Calculated properties

compound & space group & system & functional & result \\
\hline
C$_{3}$FeO$_{3}$Se & P$\bar{1}$ & Mössbauer signal from 57Fe nuclei & r2SCAN+rVV10 & average isomer shift relative to α-Fe -0.18 mm/s \\
PrPt4B & P6/mmm & - & r2SCAN meta-GGA & number of electrons in occupied 5d states per Pr atom 2.0; occupied Pr 5d band centre relative to E$_{F}$ -3.45 eV; number of electrons in occupied 5d states per Pt atom 8.9; occupied Pt 5d band centre relative to E$_{F}$ -3.65 eV; number of electrons in occupied 2p states per B atom 2.5; occupied B 2p band centre relative to E$_{F}$ -5.38 eV \\